Task: estimate the HISS result for oxygen vacancy near the a-HfO₂/a-InGa₃Zn₂O₈ interface (2.5 Å into the amorphous InGa3Zn2O8 from interface 1, at a site bonded to 2 Ga + 1 In) (remark: one site in one model; shallow levels aren't counted; includes a wider rearrangement of the stack; a lower structure may be missing).
Answer: stable charge with the Fermi level at the VBM of amorphous InGa3Zn2O8 2 e and stable charge with the Fermi level at the CBM of amorphous InGa3Zn2O8 0.00 e

Q: What does r²SCAN molecular dynamics give for one impact of a neutral 5 eV H atom on Si(100)-(2×1), with one Cl on each dimer atom (incident along the normal, on a line that passes 1.91 Å from Si 1.2 Å below the top and 0.14 Å from Si 2.5 Å below the top, slab at 0 K, depths below the host's highest atom, negative above it) (remark: one trajectory, not a mean)?
A: The depth of the projectile (at 40.2 fs) is -4.78 Å.

Q: What does B3LYP-D4/C-PCM give for the second intermediate in the aqueous cleavage of the Si-O bond of Si(OH)2F-OSi(OH)3 (a cluster model of SiO2) by water (helped by acetic acid) (3 further explicit waters, etchant at 1 mol/L, associative path; at this point: adduct)?
A: The Si-O distance (bond to the leaving group) is 1.892 Å.

Q: What does HSE06 hybrid DFT give for an As DB (AsGaIn back-bonded) near Al₂O₃/In₀.₅Ga₀.₅As(001) with As termination (1.4 Å into the In0.5Ga0.5As from interface 2, the lower As-terminated (001) face of In0.5Ga0.5As against Al2O3, total charge 0, reaction: among the atoms of As• + HF, a step that breaks As-H and forms As-H) (remark: one path at one site in one model; a more direct path may be much lower; the dangling bond's spin starts on another atom; more than one step, with one saddle converged; the products have a lower arrangement; not checked against measurements)?
A: The reverse barrier is 2.17 eV.

Q: What does HSE06 on r²SCAN geometries give for an O atom (bonded to 2 In and 1 Ga; 2.83 Å from the defect) at an O vacancy holding one H (charge -1; as H on metal; the missing O was bonded to 3 In; nearest metals In at 2.1 Å, In at 2.2 Å, In at 2.3 Å, In at 2.6 Å and In at 3.6 Å) in amorphous In-Ga-Zn-O (In:Ga:Zn = 10:1:1) (remark: such values missed their lab check; a learned potential made the glass; it may ionize in a larger cell; metals trap two of the electrons, and in HSE06 such forms are almost never as stable as charge +1)?
A: The quadrupole coupling C_Q of ¹⁷O is 5.73 MHz.

Q: What does rev-vdW-DF2//r²SCAN+rVV10 give for the reaction Sc(HCOO)3* → Sc vacancy + Sc(HCOO)3(g) at a top Sc atom (originally bonded to 5 F) on ScF3(100) at its fivefold site (1.62 nm² cell) (remark: not checked against measurements; a state may be metastable; the vacancy's form may be peculiar to r2SCAN+rVV10)?
A: The desorption energy of the etch product is 5.24 eV.

Q: What does r²SCAN + T-matrix and Boltzmann transport give for an interstitial silicon atom in 3C-GaP (charge +2, no free-carrier scattering, 1e20 defects/cm³, 300 K, relaxation-time approximation) (remark: this method missed its lab check on dopants that give free carriers; the defect's scattering is probably a little low)?
A: The phonon frequency (below which 50% of the heat is carried) is 1.7 THz and the phonon mean free path (below which 50% of the heat is carried) is 720 nm.

Q: What does LAK ΔSCF on r²SCAN geometries give for an O atom (neighbours Ga at 1.85 Å (which has 4 O), Zn at 1.98 Å (3 O), Zn at 2.01 Å (4 O), Zn at 2.29 Å (4 O); 2.66 Å from the defect) at an O vacancy holding one H (charge -1; as H on metal; the missing O was bonded to 1 In and 2 Zn; nearest metals Zn at 1.6 Å, Zn at 1.9 Å, In at 2.0 Å, Zn at 3.0 Å and Zn at 3.1 Å) in amorphous In-Ga-Zn-O (In:Ga:Zn = 1:1:2) (remark: not checked against measurements; a learned potential made the glass; it may ionize in a larger cell; metals trap two of the electrons, and in HSE06 such forms are almost never as stable as charge +1; without the cell's charged background, about 0.2 eV higher per unit of positive charge)?
A: The core-level O 1s binding-energy shift (relative to its element's mean in the defect-free film) is -0.10 eV.